Computed values

* BiSO₃F(100) slab (space group P2₁/m), 9.1 Å thick film: HSEsol+SOC calculated smallest direct gap 3.984 eV
* V3W3N4 (space group P4mm), (110) surface, 8.2 Å film: GGA-PBEsol density of states within about 0.2 eV of the Fermi level 0.668 states/eV per atom
* ScAgTe2 (space group P-3m1): r2SCAN meta-GGA lattice constant a 4.213 Å, lattice constant c 6.901 Å, density 6.387 g/cm³, mean distance to the nearest neighbour 2.968 Å, mean distance from Te to its 6 nearest neighbours 2.982 Å
* Ti₄TaN₄(100) slab (space group I4/m), 6.6 Å thick film: HSE06 hybrid DFT calculated band gap 0.0 eV
* TaMoSe4 (space group Cm), sheet, 1 layer: r2SCAN+D3(BJ) ionization potential 5.6 eV
* MnCoGe (space group Cmcm): r2SCAN meta-GGA volume 13 Å³ per atom
* TiAlCl₆ (space group R-3): GGA-PBEsol density of states within about 0.4 eV of the Fermi level 0.445 states/eV per atom, spin polarisation near the Fermi level 94.23 %, largest spin moment on one atom 0.811 μB
* PrCu₂Sn₂(100) slab (space group P4/nmm), 4.4 Å thick film: PBEsol+SOC surface energy 1.0 J/m²
* PtS (space group P4₂/m), substitutional I on the S site (I_S), 1 of 16 replaced: GGA-PBEsol substitution energy 2.1 eV
* K2YSbSe4 (space group P2/m), P substituting for Se (next to 1 Sb and 2 Y), 1 in 16: GGA-PBEsol substitution energy 2.3 eV
* RbLiPbCl₆ (space group P312), neutral Cl interstitial (Clᵢ), supercell size: 27 atoms, reference: pure elements: r2SCAN meta-GGA defect formation energy 0.7 eV
* Ca₃MgHg₄As₄ (space group P1): HSE06 hybrid DFT energy of formation -0.6 eV per atom
* VCo4Ni (space group C2/m): SevenNet-0 (machine-learned potential) shear modulus (Hill average) 58.27 GPa, Young's modulus (Hill average) 156.2 GPa, highest zone-centre vibration of the computed cell 275.8 cm⁻¹, energy of mixing from VNi5 and VCo5 in the C2/m structure 19.17 meV/atom, Poisson's ratio (Hill average) 0.340, longitudinal speed of sound in a polycrystal 5.212 km/s
* Nb₁₁W (space group Immm), neutral Nb vacancy (V_Nb) (site 4 of 5), 36-site supercell: r2SCAN meta-GGA mean outward shift of the defect site's first shell of neighbours -0.112 Å, largest shift of a host atom 0.144 Å
* AgCuAl2Te4 (space group I-42m): MACE-MPA-0 (machine-learned potential) volume 30 Å³ per atom
* Al₂Te₅ (space group Cmc2₁): r2SCANh calculated band gap 1.7 eV